- pristine Cu(110), ordered monolayer of the carboxylic acid C7H6O2 (R-COOH → RCOO* + ½ H2, R = phenyl), surface density 4.46 molecules per nm², 2 in each cell: BEEF-vdW on rev-vdW-DF2 geometries (remark: this kind of calculation missed its lab check; such changes were mostly too negative; a thicker slab binds a little more weakly) change in work function after coating (Δφ) -0.35 eV
- pristine Pd(111), ordered monolayer of the amine C18H39N (R-NH2 → RNH2*, R = octadecyl), surface density 4.36 molecules per nm², 2 in each cell: BEEF-vdW on rev-vdW-DF2 geometries (remark: this kind of calculation missed its lab check; r2SCAN+rVV10's magnetism here may be an artefact; such changes were mostly too negative) change in work function after coating (Δφ) -2.87 eV
- bare GaN(10-10), ordered monolayer of the thiol C6HF5S (R-SH → RS* + H*, R = pentafluorophenyl, H* on a surface anion), 3.04 molecules per nm², 1 per cell: optB88-vdW on rev-vdW-DF2 geometries (remark: this kind of calculation missed its lab check; such changes were mostly too negative) ΔWF upon coating (vacuum-level offset, band bending not included) 0.47 eV
- bare anatase TiO2(101), ordered monolayer of the thiol C6H5F9S (R-SH → RS* + H*, R = 1H,1H,2H,2H-perfluorohexyl, H* on a surface anion), 3.45 molecules per nm², 2 per cell: rev-vdW-DF2 (remark: this kind of calculation missed its lab check; such changes were mostly too negative; protons moved, so the layer isn't quite the equation's product) ΔWF upon coating (vacuum-level offset, band bending not included) -0.55 eV